When USc2Rh5B2 (space group P4/mbm) is calculated with r²SCAN, the V/N is 14.6 A^3/atom.